Computed values

Calculations on Ti-site La in L10 titanium aluminide (1/16 substitution) with DFT (r2SCAN) yield a N(E) within ~0.4 eV of EF of 0.823 states/eV per atom.
With optB88-vdW, we obtain for Y-site Lu in cubic Y3AlO (space group Pm-3m) (1/24 substitution) a N(E) within ~0.4 eV of EF of 0.571 states/eV per atom.